Calculated properties

Task: estimate the DFT (r2SCAN) result for orthorhombic zinc tin nitride (space group Pna21, No. 33).
Answer: density 6.52 g/cm3, formation energy with respect to competing phases -69 meV/atom and cohesive energy per atom 3.64 eV per atom

Task: estimate the r2SCAN+rVV10 result for Li2BeMo2Si3N8 (space group P63/mmc).
Answer: V/N 9 Å³/atom

Q: What does DFT (r2SCAN) give for WRe2N (space group P-6m2)?
A: The shear modulus is 164 GPa and the elastic modulus is 432 GPa.

Q: What does hybrid DFT (HSE06) give for Eu2Hf2O7 (space group Fd-3m)?
A: The calculated minimum direct band gap is 3.02 eV, the density is 8.74 g/cm3 and the formation energy with respect to competing phases is -28 meV/atom.